PtFe$_{3}$ (#47)
functional: r²SCAN
ε$_{2}$^inter(3 eV): 15
ε$_{2}$^inter(5 eV): 6.5

SnScTe$_{3}$ (#11)
functional: r²SCAN+rVV10
ε$_{2}$^inter(0.5 eV): 4.1
ε$_{2}$^inter(0.75 eV): 11
ε$_{2}$^inter(1 eV): 14
ε$_{2}$^inter(1.25 eV): 11
ε$_{2}$^inter(1.5 eV): 11
ε$_{2}$^inter(2 eV): 9.7

AlMg$_{2}$Y (#123)
functional: r²SCAN
ε$_{2}$^inter(3 eV): 10
ε$_{2}$^inter(5 eV): 6.1

MnAlCr4S8 (F-43m)
functional: r²SCAN
ε$_{2}$^inter(0.5 eV): 3.2
ε$_{2}$^inter(0.75 eV): 5.5
ε$_{2}$^inter(1 eV): 2.3
ε$_{2}$^inter(1.25 eV): 0.19
ε$_{2}$^inter(1.5 eV): 0.46
ε$_{2}$^inter(2 eV): 2.6

AlAu$_{4}$Li$_{3}$ (#139)
functional: r²SCAN
ε$_{2}$^inter(3 eV): 5.0
ε$_{2}$^inter(5 eV): 3.1

Be$_{8}$Re$_{3}$Ta (#156)
functional: r²SCAN
ε$_{2}$^inter(3 eV): 22
ε$_{2}$^inter(5 eV): 12

ZnIr$_{2}$TiLa (#119)
functional: r²SCAN
ε$_{2}$^inter(3 eV): 17
ε$_{2}$^inter(5 eV): 8.6

RuMg$_{4}$ (#87)
functional: r²SCAN
ε$_{2}$^inter(3 eV): 20
ε$_{2}$^inter(5 eV): 4.1

AlGaAg$_{6}$ (#123)
functional: r²SCAN
ε$_{2}$^inter(0.5 eV): 40
ε$_{2}$^inter(0.75 eV): 34
ε$_{2}$^inter(1 eV): 21
ε$_{2}$^inter(1.25 eV): 16
ε$_{2}$^inter(1.5 eV): 16
ε$_{2}$^inter(2 eV): 6.9

IrRh$_{3}$ (#65)
functional: r²SCAN
ε$_{2}$^inter(0.5 eV): 116
ε$_{2}$^inter(0.75 eV): 68
ε$_{2}$^inter(1 eV): 53
ε$_{2}$^inter(1.25 eV): 48
ε$_{2}$^inter(1.5 eV): 47
ε$_{2}$^inter(2 eV): 35

IrNi$_{2}$Fe$_{5}$ (#139)
functional: r²SCAN
ε$_{2}$^inter(3 eV): 18
ε$_{2}$^inter(5 eV): 6.4

PtRhHfMg (#216)
functional: r²SCAN
ε$_{2}$^inter(3 eV): 9.5
ε$_{2}$^inter(5 eV): 11

Tc$_{2}$TaHf (#225)
functional: r²SCAN
ε$_{2}$^inter(0.5 eV): 14
ε$_{2}$^inter(0.75 eV): 12
ε$_{2}$^inter(1 eV): 29
ε$_{2}$^inter(1.25 eV): 11
ε$_{2}$^inter(1.5 eV): 9.0
ε$_{2}$^inter(2 eV): 15

ZnAu$_{2}$Y$_{2}$ (#127)
functional: r²SCAN
ε$_{2}$^inter(3 eV): 10
ε$_{2}$^inter(5 eV): 6.0

NiHfP (#62)
functional: r²SCAN
ε$_{2}$^inter(3 eV): 13
ε$_{2}$^inter(5 eV): 9.7

Ti2Ni-type PdMg$_{2}$
functional: r²SCAN
ε$_{2}$^inter(3 eV): 9.3
ε$_{2}$^inter(5 eV): 3.3

La3ScP5 (P63/mcm)
functional: r²SCAN
ε$_{2}$^inter(0.5 eV): 30
ε$_{2}$^inter(0.75 eV): 11
ε$_{2}$^inter(1 eV): 5.6
ε$_{2}$^inter(1.25 eV): 6.0
ε$_{2}$^inter(1.5 eV): 5.8
ε$_{2}$^inter(2 eV): 9.4

Pd2RhSb (P4/mmm)
functional: r²SCAN
ε$_{2}$^inter(0.5 eV): 43
ε$_{2}$^inter(0.75 eV): 40
ε$_{2}$^inter(1 eV): 57
ε$_{2}$^inter(1.25 eV): 46
ε$_{2}$^inter(1.5 eV): 39
ε$_{2}$^inter(2 eV): 31

La5Sn (C2/m)
functional: r²SCAN
ε$_{2}$^inter(0.5 eV): 100
ε$_{2}$^inter(0.75 eV): 64
ε$_{2}$^inter(1 eV): 51
ε$_{2}$^inter(1.25 eV): 42
ε$_{2}$^inter(1.5 eV): 32
ε$_{2}$^inter(2 eV): 21

La$_{2}$CaSi$_{2}$ (#127)
functional: r²SCAN
ε$_{2}$^inter(3 eV): 12
ε$_{2}$^inter(5 eV): 7.3

Al$_{3}$Au$_{7}$Ca$_{2}$ (#10)
functional: r²SCAN
ε$_{2}$^inter(3 eV): 7.1
ε$_{2}$^inter(5 eV): 5.6

BiAu$_{5}$Ag$_{6}$ (#65)
functional: r²SCAN
ε$_{2}$^inter(3 eV): 5.4
ε$_{2}$^inter(5 eV): 4.5

Cu$_{2}$Pt$_{5}$Pd$_{5}$ (#12)
functional: r²SCAN
ε$_{2}$^inter(0.5 eV): 155
ε$_{2}$^inter(0.75 eV): 90
ε$_{2}$^inter(1 eV): 63
ε$_{2}$^inter(1.25 eV): 42
ε$_{2}$^inter(1.5 eV): 31
ε$_{2}$^inter(2 eV): 20

HgCs$_{2}$TeBr$_{6}$ (#225)
functional: r²SCAN+rVV10
ε$_{2}$^inter(0.5 eV): 28
ε$_{2}$^inter(0.75 eV): 22
ε$_{2}$^inter(1 eV): 20
ε$_{2}$^inter(1.25 eV): 20
ε$_{2}$^inter(1.5 eV): 16
ε$_{2}$^inter(2 eV): 2.5